Crystal & Space group & System & Functional & Result \\
\hline
PtGeTe & P2₁3 & at a temperature of 600 K & r²SCAN & frequency below which heat is carried (50%) 57 cm-1; frequency below which heat is carried (90%) 99 cm-1 \\
CaBi2Ta2O9 & Cmc21 & - & r²SCAN & rms displacement along one axis at 298 K (Ca) 0.079 Å; rms displacement along one axis at 298 K (Bi) 0.089 Å; rms displacement along one axis at 298 K (Ta) 0.057 Å; rms displacement along one axis at 298 K (O) 0.087 Å \\